We ran DFT (r2SCAN) on Hg2SSe (space group P3m1) and found that its C44 is 11.49 GPa, its Poisson's ratio ν_H in the Hill approximation is 0.381, its v_L (polycrystal) is 3.068 km s⁻¹, its v_t (polycrystal) is 1.347 km s⁻¹ and its Debye temperature from elastic wave velocities is 149.2 K.